HSE06 on r2SCAN geometries run on amorphous InGaZnO4 (a-InGaZnO4), O atom (bonded to 2 Ga and 1 Zn; 2.92 Å from the defect) at an O vacancy holding two H (charge 0; as two H on metals; the missing O was bonded to 2 Ga and 1 Zn; nearest metals Ga at 1.7 Å, Ga at 1.9 Å, Zn at 2.0 Å, Zn at 3.8 Å and In at 3.9 Å) (remark: such values missed their lab check; a learned potential made the glass) finished: ¹⁷O quadrupole coupling C_Q (eQV_zz/h) = 5.01 MHz